Simulation summary

PBEsol run on Li2NbBiO6 [R3], -1% biaxial strain in the (0001) plane finished: a-axis lattice constant = 5.292 Å, unit cell dimension c = 14.35 Å, mass per unit volume = 5.895 g cm⁻³, mean NN distance = 2.007 Å, minimum first-shell distance around Nb = 1.896 Å, d_max from Nb to its first coordination shell = 2.122 Å
r2SCAN run on Cs2AuTlI6 [P4/mmm] finished: a-axis lattice constant = 6.082 Å, unit cell dimension c = 11.85 Å, mass per unit volume = 5.414 g cm⁻³, mean NN distance = 3.166 Å, minimum first-shell distance around Au = 2.724 Å, d_max from Au to its first coordination shell = 2.724 Å
PBE+D3(BJ) run on NbMo2ReS8 [Imm2] finished: a-axis lattice constant = 3.161 Å, b lattice parameter = 24.18 Å, unit cell dimension c = 5.476 Å, mass per unit volume = 5.773 g cm⁻³, mean NN distance = 2.399 Å
PBE run on ditantalum pentoxide [Pmmn, #59], +2.25% isotropic strain within the (010) plane finished: a-axis lattice constant = 3.957 Å, b lattice parameter = 12.89 Å, unit cell dimension c = 3.993 Å, mass per unit volume = 7.205 g cm⁻³, mean NN distance = 1.908 Å, minimum first-shell distance around Ta = 1.840 Å [lab value: unstrained Ta2O5 (phase not stated): density 8.2 g/cm³ (printed as specific gravity)]